DFT results

rigid-ion Morse (force field) run on Ca2GeO4 [Ama2] (remark: without LO-TO splitting) finished: maximum zone-center phonon frequency (no LO-TO splitting) = 865 cm⁻¹
r2SCAN+D3(BJ) run on MgY2Te4 [R-3m] finished: hole eff. mass (directional harmonic avg.) = 0.621 m_0, G_H = 18.50 GPa, VRH Young's modulus = 46.08 GPa, C11 = 72.33 GPa, C12 = 19.39 GPa
PBEsol run on cadmium cyanamide [R-3m], +1.2% shear deformation between [11-20] and [0001] finished: theoretical E_g^dir = 2.370 eV
GFN1-xTB (tight binding) run on ordered Si0.5Ge0.5 [P-3m1] finished: volume per atom = 23.2 A^3/atom